Computed values

Calculations on Al substituting for Ga in Ti6Ga2P (P-62m) (1 in 6) with vdW-DF3-opt2 yield a density of states within about 0.4 eV of the Fermi energy of 0.988 states/eV per atom.